According to PBE, trigonal Pb3GeSn2 in P3m1, trigonal has a ΔHf of 0.2 eV per atom.
At the PBE level, the (101) surface plane of tetrataenite (NiFe) (4.1 Å film) shows a work function Φ of 4.8 eV.
According to LDA, the (001) surface of LaNiSi2 in Cmcm (6.1 Å film) (remark: doubtful: it includes the strain energy of another functional's geometry) has a surface formation energy of 1.7 J/m^2.
According to PBE, In_Si (site 1 of 2) in trigonal HfTiSi2C4 in P3m1, trigonal (1 in 8) has an energy of substitution of 2.8 eV.
At the r2SCAN+D3(BJ)-ATM level, TiPtSe4 in P-3m1 shows a near-Fermi-level density of states (DOS, window half-width ≈ 0.4 eV) of 0.252 states/eV per atom.
According to PBE0, a neutral Li interstitial in zinc-blende BeSe in F-43m (32-atom cell) has a calculated energy separation between the highest filled and lowest empty states of 0.000 eV.
At the PBEsol level, the D019 WCo3 (0001) surface (8.1 Å film) shows a net magnetization of 0.3 μB/atom.
According to r2SCAN, the (010) surface of Mg4ZnO5 in Immm (6.3 Å film) has a surface formation energy of 1.0 J/m^2.
At the vdW-DF-cx level, TaNb2CN2 in Immm shows a near-Fermi-level density of states (DOS, window half-width ≈ 0.2 eV) of 0.419 states/eV per atom.
At the PBEsol level, the trigonal GaAlNAs (11-20) surface in P3m1, trigonal (7.0 Å film) shows a valence band maximum below the vacuum level of 4.9 eV.
According to PBE, neutral Cu_i in cubic Hf3SnO8 in P-43m, cubic (24-atom cell, from the pure elements) (remark: doubtful) has an E_form of 4.9 eV.
According to LDA, In3P2As in P-3m1 has a near-Fermi-level density of states (DOS, window half-width ≈ 0.4 eV) of 0.461 states/eV per atom.
At the MACE-MPA-0 (machine-learned potential) level, an isolated sheet of Y3I2Cl (remark: doubtful: the cell and its end members may not have kept one structure) shows a mixing energy relative to isostructural YCl and YI sheets of -1.715 meV atom⁻¹.
According to PBE, the (110) surface of Zn3SO2 in Cmc21 (10.4 Å film) has a mean NN distance of 2.027 Å, a film thickness measured between the outermost atomic centers of 9.153 Å and a minimum interatomic distance of 1.901 Å.
According to PBE, the orthorhombic YSc2N3 (010) surface in Immm, orthorhombic (4.7 Å film) has a surface formation energy of 1.0 J/m^2.
According to PBEsol, Zn_Al in rhombohedral ScAlIn2O6 in R3, rhombohedral (1 in 4) has a lattice parameter a of 5.309 Å, a c-axis length of 14.08 Å, a mean dopant–neighbour distance over the 6 closest atoms of 2.078 Å and a lattice volume change on a per-atom basis of 1.337 %.
At the MACE-MPA-0 (machine-learned potential) level, hexagonal TaNbC2 in P-6m2, hexagonal shows a V/N of 11 Å³/atom.
At the SCAN level, the trigonal GaAlP2 (11-20) surface in P3m1, trigonal (9.6 Å film) (remark: doubtful: it includes the strain energy of another functional's geometry) shows a surface formation energy of 0.9 J/m^2.
At the PBEsol+D3(BJ) level, the trigonal InAl2NP2 (11-20) surface in P3m1, trigonal (5.6 Å film) (remark: doubtful: it includes the strain energy of another functional's geometry) shows a surface formation energy of 0.9 J/m^2.
According to r2SCAN, neutral V_Si (site 3 of 4) in orthorhombic ZrTiSi4 in Amm2, orthorhombic (30-atom cell, from the pure elements) has an E_form of 1.5 eV.
At the PBEsol level, the monoclinic Bi3SbSeTe5 (010) surface in Cm, monoclinic (6.5 Å film) shows an EA of 4.1 eV.
At the WC level, the (110) surface of L10 FePt in P4/mmm (11.4 Å film) shows a work function Φ of 4.9 eV.
According to PBE+D3(BJ), an isolated sheet of Janus SnSSe in P3m1, trigonal (5 layers) has a mean NN distance of 2.639 Å, a vertical height h between the lowest and highest atoms of 26.78 Å and an average spacing between adjacent layers of 5.925 Å.
At the PBEsol level, Zn_Cu in fcc Cu (1 in 27) (remark: doubtful: it includes the strain energy of another functional's geometry) shows an energy of substitution of -0.4 eV.
At the PBEsol level, neutral Zn_Mn in cubic MnZn in Pm-3m, cubic (32-atom cell) shows an avg. 1NN radial relaxation around the defect (+ outward, − inward) of 0.017 Å and a greatest distance moved by any host atom of 0.017 Å.
According to PET-OMat-S (machine-learned potential), Ca_La in rhombohedral Ba2LaRuO6 in R-3, rhombohedral (1 in 4) has an energy of substitution of 1.8 eV.
According to PBEsol, the orthorhombic PdSi (001) surface in Pmmn, orthorhombic (20.0 Å film) has a near-Fermi-level density of states (DOS, window half-width ≈ 0.2 eV) of 0.204 states/eV per atom.
According to PBE, tetragonal HfZrSn2Si4O16 in P-4m2, tetragonal has a V/N of 11 Å³/atom.
According to PBEsol, cubic Ni3O4 in Fd-3m, cubic has a near-Fermi-level density of states (DOS, window half-width ≈ 0.4 eV) of 0.625 states/eV per atom.
According to RPBE, the C14 ScMn2 (10-10) surface (4.2 Å film) (remark: doubtful) has a near-Fermi-level density of states (DOS, window half-width ≈ 0.2 eV) of 1.173 states/eV per atom.
At the r2SCAN level, TaMoSe4 in C2/m (remark: doubtful: it includes the strain energy of another functional's geometry) shows a ΔHf of -0.8 eV per atom.
According to PBE, rhombohedral In2GaAlO6 in R3, rhombohedral has a hole effective mass (harmonic mean over directions) of 1.678 m₀ and an alloy formation enthalpy from the R3 parent compounds In3AlO6 and Ga3AlO6 of 5.843 meV atom⁻¹.